Simulation summary

Calculations on SiF<sub>4</sub> adsorbate on the Si-terminated (011) surface of IrSi (axis setting b < a < c) precovered with 10.2 F atoms per nm² (supercell area of 1.57 nm²) with optB88-vdW//rev-vdW-DF2 (remark: the same calculation in rev-vdW-DF2 missed its lab check on clean surfaces; the surface itself rearranges; the layer rearranges into a lower form than its reference; the layer has a lower arrangement that the search missed; the search may have missed a lower arrangement of the layer; may include a further rebuilding of the surface) yield an adsorption energy (negative values indicate binding) of -0.30 eV and a coverage-induced change in adsorption energy from the clean surface (positive if weaker) of 0.02 eV. With DFT (r2SCAN), we obtain for an H atom (neighbours In at 1.79 Å (which has 4 O), In at 2.01 Å (4 O); nearest O at 2.52 and 2.67 Å) at an O vacancy holding two H (charge +2; as one H on metal and a hydroxyl; the missing O was bonded to 3 In and 1 Ga; nearest metals In at 2.0 Å, In at 2.2 Å, Ga at 2.4 Å, In at 2.8 Å and In at 3.8 Å) in In-Ga-O in the amorphous phase (In:Ga at. ratio 1:1) (remark: such values missed their lab check, which had only other elements; a learned potential made the glass) an electric quadrupole coupling constant C_Q of the ²H nucleus of 0.067 MHz and an asymmetry parameter of the nuclear quadrupole interaction of 0.14. Calculations on a surface Zr atom (bonded to 8 O; 1.9 Å below the adsorbate-free surface's top heavy atom) beside intact adsorbed SiMe3(OEt) on hydroxylated monoclinic ZrO2(-111), with 4.5 bridging OH per nm² (coverage 0.75 per nm²) with r2SCAN+rVV10 (remark: a bond of the surface opens) yield a distance from Zr to its nearest bonded O neighbour of 2.06 Å and a max. Zr-O bond distance of 2.36 Å. Calculations on the reaction MoO2(acac)2* → MoO2(CH3C(O)CHC(CH2)O)(acac)* + H* on Mo(321) precovered with 7.8 H per nm² (1.67 nm² cell, acac: acetylacetonate) with harmonic transition-state theory on rev-vdW-DF2 (remark: this method missed its lab check on clean surfaces' barriers; the barrier may be far too high, as the path may not begin at the reactant's lowest pose; may be too fast, as any rise to the separated fragments isn't counted; further bonds break past the saddle) yield a log10 k<sub>fwd</sub> (s⁻¹) at 200 °C of 4.9, a log10 k<sub>fwd</sub> (s⁻¹) at 300 °C of 6.3, a log10 k<sub>fwd</sub> (s⁻¹) at 400 °C of 7.3 and a log10(s<sub>r</sub>) at 300 °C, with s<sub>r</sub> the reactive sticking coefficient without blocking by the layer of 0.0. Calculations on Sc on Hf's site next to Sn on Hf's site in monoclinic HfO2 (space group P21/c) (charge 0, spin 1/2, about C1 symmetry, nucleus: O with 3 Hf at 2.03 to 2.16 Å, 2.78 Å from the atom with the most spin) with r2SCAN on HSE06 geometries (remark: in a test radical the isotropic part was over 25% off the all-electron value) yield an isotropic hyperfine parameter a for ¹⁷O of -10.7 MHz and an anisotropic ¹⁷O hyperfine coupling constant b (A∥ = a + 2b) of -10.9 MHz. Calculations on intact adsorbed acetylacetone (enol) on hydroxylated hexagonal La<sub>2</sub>O<sub>3</sub>(0001) (10.0 OH/nm²) (θ = 0.83 nm⁻²) with r2SCAN on r2SCAN+rVV10 geometries (remark: one of several forms of this termination; the surface is metastable, as it has a lower form; at best metastable, as a reacted form is lower; a bond of the surface opens) yield a vacuum level with the adsorbate relative to that of the adsorbate-free surface of 0.35 eV. Calculations on a surface Zn atom (bonded to O and 2 F, and to F of the adsorbate; 1.2 Å below the adsorbate-free surface's top heavy atom) beside intact adsorbed MoF6 on fluorinated wurtzite ZnO(10-10) (F coverage 11.9 nm⁻²) (θ = 0.75 nm⁻²) with PBEsol ΔSCF on r2SCAN+rVV10 geometries (remark: its lab check passed, but had no case like this; the surface is metastable, as it has a lower form; partly dissociated, with a bond stretched by over 18%; at best metastable, as a reacted form is lower; a bond of the surface opens) yield a Zn 2p3/2 binding energy shift relative to the substrate peak of 0.37 eV. Calculations on the reaction GeH3SiH3(g) → GeH3* + SiH3* (dissociative adsorption) at the two atoms of one dimer (bare Si and bare Si) on otherwise hydrogen-covered, 2×1-reconstructed (001) surface of silicon (cell area 2.36 nm²) with r2SCAN+rVV10 (remark: this method missed its lab check on barriers; a lower path may exist) yield a forward barrier from the adsorbed state of 0.87 eV, an energy of the activated complex with the isolated reactants taken as zero of 0.33 eV, a barrier ΔE‡ to the back reaction of 3.04 eV and an overall barrier E<sub>b</sub> (biggest climb from any state to a downstream state in the energy diagram) of 0.87 eV. Calculations on a Ga atom (bonded to 4 O; 2.98 Å from the defect) at an O vacancy (charge +2; the missing O was bonded to 3 Ga; nearest metals Ga at 1.9 Å, Ga at 2.6 Å, Ga at 2.8 Å, Ga at 3.0 Å and Ga at 3.0 Å) in Ga-Zn-O in the amorphous phase (Ga:Zn at. ratio 5:1) with HSE06 on r2SCAN geometries (remark: such values missed their lab check; a learned potential made the glass; includes a lasting rearrangement of the glass) yield a ⁷¹Ga quadrupole coupling constant (C_Q) of 19.2 MHz. With r2SCAN ΔSCF on r2SCAN+rVV10 geometries, we obtain for a C atom (in C2H3O2; bonded to 2 O and C) of reacted acetic acid (split into C2H3O2 (on Al) and H (on O)) on pristine surface of amorphous Al<sub>2</sub>O<sub>3</sub> (θ = 0.90 nm⁻²) (remark: one small patch, and a learned potential made the glass; other products may be lower; less sure, as electrons probably drifted into a level that the hole pulls down) a BE(C 1s) relative to E<sub>vac</sub> of the surface prior to adsorption (single-line experimental calibration) of 294.57 eV. Calculations on 3C-SiC (space group F-43m) doped with 1.5×10²¹ cm⁻³ Cd occupying 3.12% of the Si sites (neutral dopants in a periodic supercell, undoped r2SCAN lattice parameters, without SOC) with TASK on r2SCAN geometries (remark: not checked against measurements; the valence band edge is ill-defined) yield a calculated lowest minority-spin in-gap impurity band centre, E − E<sub>VBM</sub> of 0.34 eV, a calculated low-energy edge of the first minority-channel impurity band in the forbidden gap, referenced to the valence band edge of 0.15 eV, a calculated maximum energy of the lowest minority-spin defect band in the gap above the valence band edge of 0.83 eV, an occupation of the lowest in-gap minority-spin impurity band of 92 %, a Cd site-projected fraction of the lowest minority-channel impurity band in the gap of 21 % and a fraction of the lowest minority-spin in-gap impurity band localized on the neighbors of Cd of 42 %. Calculations on the protolysis reaction WBr5(g) + (CH3)3CNH2(g) → W((CH3)3CNH)Br4(g) + HBr(g) with transition-state theory with Eckart tunneling on PW6B95-D3(BJ)//ωB97X-D3(BJ) (remark: the same calculation in ωB97M-V missed its lab check on rates; strong spin-orbit coupling is left out) yield a log10 rate constant (cm3 molecule-1 s-1, 100 °C, high-P limit) of -19.1, a log10 rate constant (cm3 molecule-1 s-1, 200 °C, high-P limit) of -18.5, a log10 rate constant (cm3 molecule-1 s-1, 300 °C, high-P limit) of -18.0 and a log10 rate constant (cm3 molecule-1 s-1, 400 °C, high-P limit) of -17.6. Calculations on the fourth transition state in the aqueous cleavage of the Si-N bond of Si(NHSiH3)F2-NHSiH3 (a cluster model of silicon nitride) by HF with HCl (3 further explicit waters, etchant at 1 mol/L, its parts already together, associative path; at this point: H transfer) with ωB97M-V/SMD//B3LYP-D4 yield a WBI(Si–N_leaving) of 0.44, a net atomic charge of the silicon centre from intrinsic atomic orbitals of 1.91 e and a leaving-nitrogen IAO charge of -0.94 e. Calculations on Rh(PF<sub>3</sub>)* → Rh* + PF<sub>3</sub>* on the Al/Rh-terminated RhAl(110) surface with 4.0 Al(CH<sub>3</sub>) nm⁻² preadsorbed (supercell area of 1.01 nm²) with rev-vdW-DF2 (remark: this method missed its lab check on clean surfaces' barriers) yield an activation energy from the adsorbed reactant of 0.93 eV, a reverse activation energy relative to the separately adsorbed products of 1.20 eV and a difference in gas-referenced transition-state energy between the covered and clean surfaces (covered − clean) of -1.37 eV. Calculations on the vacancy-Li pair (V<sub>O</sub>–Li<sub>Ga</sub>) in beta-Ga<sub>2</sub>O<sub>3</sub> (charge +2, spin 1, on the Ga site with 4 O at a mean 1.84 Å and the O site with 3 Ga at a mean 1.91 Å, about Cs symmetry, nucleus: Ga with 6 O at 1.92 to 2.06 Å, 2.02 Å from the atom with the most spin, mean of 2 alike) with DD-PBE0 on HSE06 geometries yield a net spin within the atom's Voronoi cell of -0.006 electrons. Calculations on Al(CH3CH(CH2)CH3)Br adsorbed on Al-terminated D023-ZrAl3(110) with r2SCAN+rVV10//rev-vdW-DF2 (remark: the same calculation in rev-vdW-DF2 missed its lab check) yield a ΔE<sub>f</sub> [Al(s), HBr(g), CH<sub>4</sub>(g), H<sub>2</sub>(g) reference] of 0.30 eV. With r2SCAN with semicore states, we obtain for a Zn atom (bonded to 4 O at 1.96 to 2.06 Å) in In-Zn-O in the amorphous phase (In:Zn at. ratio 1:2) (quenched sample no. 3, free of defects) (remark: such values missed their lab check; a learned potential made the glass; the sign means little, as η is near 1) a ⁶⁷Zn quadrupole coupling constant (C_Q) of 12.1 MHz. Calculations on acid hydrolysis of the Si–N bond in the silicon nitride cluster model SiF<sub>3</sub>-NHSiH<sub>3</sub> by H<sub>3</sub>O⁺ in aqueous solution (associative attack at 1 molar etchant, with 4 more water molecules included explicitly) with r2SCAN-D4/SMD//B3LYP-D4 (remark: this method missed its lab check; no saddle was found, so a constrained structure stands in for it; probably too high, as the hydronium must stay beside the bond) yield a ΔG(TS3, Si–N cleavage) vs. separated reactants at 25 °C of 3.3 kJ/mol. Calculations on the aqueous cleavage of the Ge-O bond of Ge(OH)F2-OSiH3 (a cluster model of SiGe's oxide) by HF with H3O⁺ (3 further explicit waters, etchant at 1 mol/L, its parts already together, associative path) with ωB97M-V/C-PCM//B3LYP-D4 (remark: this method missed its lab check; the change with temperature is unreliable) yield a decadic logarithm of the Eyring–Polanyi rate per bond in s⁻¹ at 80 °C with the pre-formed etchant complex at 1 mol dm⁻³ of 5.8. With HSE06 on r2SCAN geometries, we obtain for an O atom (bonded to 1 In and 3 Zn; 3.38 Å from the defect) at an O vacancy (charge 0; the missing O was bonded to 2 In and 1 Zn; nearest metals In at 2.0 Å, In at 2.1 Å, Zn at 2.6 Å, Zn at 2.8 Å and Zn at 3.4 Å) in In-Zn-O in the amorphous phase (In:Zn at. ratio 1:3) (remark: such values missed their lab check; a learned potential made the glass; it may ionize in a larger cell) a ¹⁷O quadrupolar coupling constant C_Q of 3.22 MHz. Calculations on an O vacancy plus N close to the interface between orthorhombic-phase Hf<sub>0.5</sub>Zr<sub>0.5</sub>O<sub>2</sub>(100) and amorphous SiO<sub>2</sub> (0.3 Å deep in the o-phase Hf<sub>0.5</sub>Zr<sub>0.5</sub>O<sub>2</sub>, relative to interface 1) with hybrid DFT (HSE06) (remark: one site in one model; the passivant doesn't stay bonded at the defect; its depth differs with its charge) yield a net spin magnetic moment in charge state +5 of 0.00 μ_B, a N–O bond length, the shortest bond of the N atom, in charge state +5 of 1.202 Å and an atomic charge of N in the intrinsic atomic orbital basis, charge state +5 of 0.33 e. Calculations on an O atom (neighbours In at 2.06 Å (which has 5 O), Zn at 2.10 Å (4 O), Zn at 2.15 Å (5 O), In at 2.29 Å (5 O); 2.8 Å from the defect) at an O vacancy (charge +2; the missing O was bonded to 2 In and 1 Zn; nearest metals Zn at 2.3 Å, In at 2.5 Å, In at 2.9 Å, Zn at 3.2 Å and In at 3.2 Å) in In-Zn-O in the amorphous phase (In:Zn at. ratio 5:1) with HSE06 on r2SCAN geometries (remark: such values missed their lab check; a learned potential made the glass) yield a ¹⁷O quadrupolar coupling constant C_Q of 3.56 MHz and an asymmetry parameter of the nuclear quadrupole interaction of 0.35. Calculations on the gas-phase reaction BF3(py) → BF3 + pyridine (py: pyridine) with a collision-limit estimate on PBE0-D3(BJ) (remark: not checked against measurements) yield a log₁₀ of the upper-bound high-pressure-limit rate coefficient in s⁻¹ at 200 °C of 7.0, a log₁₀ of the upper-bound high-pressure-limit rate coefficient in s⁻¹ at 300 °C of 8.9 and a log₁₀ of the upper-bound high-pressure-limit rate coefficient in s⁻¹ at 400 °C of 10.3. Calculations on Si-site vanadium adjacent to Si-site Mg in 4H-SiC (4H polytype, charge +1, Cs symmetry, local vibrational mode: the 2nd highest of 4, mostly of atoms other than the defect's Mg, in a phonon gap) with PBEsol at r2SCAN's lattice (remark: its lab check passed, but had no case like this) yield a harmonic wavenumber of 647 cm^-1. With ωB97X-D3(BJ), we obtain for gaseous IrCp(vtms)⁻ (doublet, rearranged, anion of: (cyclopentadienyl)(vinyltrimethylsilane)iridium) a ZPVE of 6.448 eV. With LAK on r2SCAN geometries, we obtain for an O atom (bonded to 1 In and 2 Zn at 1.83 to 2.08 Å) in a-In–Ga–Zn–O with cation ratio In:Ga:Zn = 1:3:2 (quenched sample no. 8, free of defects) (remark: such values missed their lab check; a learned potential made the glass) a ¹⁷O quadrupolar coupling constant C_Q of 4.96 MHz. Calculations on the reaction SiN(C(CH3)(NCH(CH3)2))(CH(CH3)2)* → iPr-amd* + Si* on Ni/Si-terminated NiSi(010) (axes b < a < c) (iPr-amd: N,N'-diisopropylacetamidinate) with r2SCAN+rVV10//rev-vdW-DF2 (remark: not checked against measurements; the surface itself rearranges) yield a ΔE<sub>rxn</sub> (species adsorbed separately) of -0.35 eV. Calculations on an O atom (bonded to 3 In and 1 Zn at 2.03 to 2.37 Å) in a-In–Ga–Zn–O with cation ratio In:Ga:Zn = 10:1:1 (quenched sample no. 5, free of defects) with LAK on r2SCAN geometries (remark: such values missed their lab check; a learned potential made the glass) yield a ¹⁷O quadrupolar coupling constant C_Q of 2.26 MHz. Calculations on a vacuum-separated Hf<sub>0.5</sub>Zr<sub>0.5</sub>O<sub>2</sub> (001) slab containing 6 cation planes and constructed from the antipolar orthorhombic structure (space group Pbca) (indexed on a 10.0 × 5.2 × 5.1 Å cell, Hf and Zr in alternate planes, bare, doped with 1 Ge for Hf per 53 Å² cell, dopants in the second cation layer) with one-shot HSE06 on r2SCAN+rVV10 orbitals and geometries (remark: not checked against measurements; the k-mesh can miss a band edge) yield a dopant-side surface ionization potential of 8.45 eV, an ionisation potential of the surface furthest from the dopants of 7.46 eV, an electron affinity of the surface near the dopants of 3.69 eV, an electron affinity of the far surface of 2.71 eV and a calculated bandgap energy (counting any surface states) of 4.75 eV. Calculations on the aqueous cleavage of the Ge-Ge bond of Ge(OGeH3)2(GeH3)-GeH3 (a cluster model of germanium under its native oxide) by HF (associative attack at 1 molar etchant, with 3 more water molecules included explicitly) with LC-ωPBE-D3(BJ)/SMD//B3LYP-D4 (remark: this method missed its lab check) yield a G<sub>rel</sub> of the reactant complex (RC) at 25 °C, with the infinitely separated reactants set to zero of 12.7 kJ/mol, a relative Gibbs free energy of TS1 (Ge-F bond forming and 2 H transfers, 25 °C, separated reactants set to zero) of 69.6 kJ/mol, a ΔG for forming the first intermediate, an adduct, from the separate reactants at 25 °C of 61.1 kJ/mol, a Gibbs energy of the 2nd intermediate with respect to the infinitely separated reactants at 25 °C (bond ruptured, new group attached to the centre) of 123.4 kJ/mol, a free energy of the third activated complex (H transfer) relative to the sum of the individual reactant free energies at 25 °C of 123.8 kJ/mol and a product-complex free energy at 25 °C, referenced to the free reactants of -2.1 kJ/mol. Calculations on the band of the Ge-O stretch of O bonded to Ge and Mo (one mode per cell) at the reacting site after the step MoO2Cl* → MoO2* + Cl* (earlier: MoO2Cl2 dissociates at its bond to Cl) on unpassivated Ge(100) reconstructed into asymmetric dimers with p(2×2) periodicity (1.3 nm² surface cell) with DFT (PBEsol) (remark: not checked against measurements; the product may have lower forms) yield an IR band intensity per simulation cell (electric field along the surface normal) of 9.9 km/mol. With DD-PBE0 on HSE06 geometries, we obtain for vanadium (V, which isn't a vacancy) on Si's site in β-Si3N4 (space group P63/m) (charge -2, spin 3/2, about Cs symmetry, nucleus: Si with 4 N at 1.63 to 1.76 Å, 2.95 Å from the atom with the most spin, mean of 2 alike) a net spin within the atom's Voronoi cell of 0.039 electrons.